compound	symmetry	case	theory	remark	result
wurtzite GaN	P6<sub>3</sub>mc, no. 186	Zn–vacancy defect pair (Zn<sub>Ga</sub>–V<sub>N</sub>)	HSE06 hybrid DFT	-	(2+/0) charge transition level above the VBM 0.90 eV; (2+/0) charge transition level below the CBM 2.30 eV
C<sub>8</sub>H<sub>20</sub>Cl<sub>4</sub>N<sub>2</sub>Pb	P2<sub>1</sub>/c, no. 14	S atom occupying a Cl lattice site, site 4e at 0.04 0.69 0.22	r²SCAN+rVV10 with HSE06 band edges	further charges may be stable; By its imaginary polar vibration the perfect crystal would distort at 0 K, and these numbers are for the undistorted form	(0/1-) charge transition level above the VBM 1.71 eV; (0/1-) charge transition level below the CBM 2.18 eV